Calculated properties

monoclinic Ba2Sn3O8 (C2/m, no. 12) / r²SCAN / directionally averaged hole effective mass (harmonic mean): 2.167 m_0 / median ħω of optical transitions: 9.479 eV
In2S3 (Cm) / r2SCAN+D3(BJ) / directionally averaged hole effective mass (harmonic mean): 0.806 m_0
tetragonal Cs2GeCl4Br2 (I4/mmm, no. 139) / r²SCAN (remark: doubtful) / directionally averaged hole effective mass (harmonic mean): 1.552 m_0
monoclinic ordered As2Te1.5S1.5 (Cm, no. 8) / rev-vdW-DF2 (remark: doubtful) / directionally averaged hole effective mass (harmonic mean): 0.833 m_0
tetragonal AgZnVO4 (I-4, no. 82) / r²SCAN (remark: doubtful) / directionally averaged hole effective mass (harmonic mean): 5.779 m_0
triclinic RaI3Br (P1, no. 1) / GGA-PBEsol / directionally averaged hole effective mass (harmonic mean): 2.213 m_0
4H-AgI (P6_3mc, no. 186), sheet, 4 layers / r2SCAN+D3(BJ) / directionally averaged hole effective mass (harmonic mean): 0.549 m_0
monoclinic CaAgAuGeS2Se2 (C2, no. 5) / GGA-PBEsol / directionally averaged hole effective mass (harmonic mean): 0.383 m_0
2H-SnS2, sheet, 5 layers / rev-vdW-DF2 / directionally averaged hole effective mass (harmonic mean): 2.001 m_0
monoclinic YBiO4 (P2/c, no. 13) / DFT-LDA / directionally averaged hole effective mass (harmonic mean): 2.312 m_0
GaAl3P2Sb2 (Cm) / HSE / directionally averaged hole effective mass (harmonic mean): 0.206 m_0 / VRH shear modulus G: 40.91 GPa / Young's modulus (Voigt–Reuss–Hill average): 102.5 GPa / ν_VRH: 0.252 / estimated Vickers hardness (empirical correlation): 6.178 GPa / polycrystalline P-wave velocity: 5.662 km s⁻¹
CaSnO3 (Cmcm) / GGA-PBEsol (remark: doubtful) / directionally averaged hole effective mass (harmonic mean): 1.201 m_0